[PBEsol] Rh₂Pt in #139, (110) facet, 9.5 Å film: near-Fermi-level density of states (DOS, window half-width ≈ 0.2 eV) = 1.732 states/eV per atom
[PBEsol] MgHg4Te5 in Cm, neutral Te vacancy (site 2 of 5), 30-atom cell, from the pure elements: E_f = 1.43 eV
[BEEF-vdW] WCrFeAl in #216, Ge-on-Al substitution, 1 in 8 (remark: doubtful: it includes the strain energy of another functional's geometry): substitutional energy = 0.59 eV
[PBEsol] Fe₂CoNi₃ in #164, (112̄0) facet, 6.2 Å film: calculated bandgap energy = 0.00 eV